{"compound": "calcium yttrium tin oxide (CaY2SnO6)", "space_group": "R3", "method": "r2SCAN+D3(BJ)", "volume [Å³ per atom]": 13.8}
{"compound": "PdAg5", "space_group": "Cmmm", "system": "+2.4% biaxial strain in the (100) plane", "method": "HSE06", "volume [Å³ per atom]": 17.4}
{"compound": "ordered Hg0.5Cd0.5S0.5Te0.5", "space_group": "P3m1", "method": "PET-OMAD-S (machine-learned potential)", "volume [Å³ per atom]": 29.5}
{"compound": "Nb5Ag", "space_group": "Cmmm", "system": "+1.5% uniaxial strain along [100]", "method": "PBEsol", "volume [Å³ per atom]": 17.5}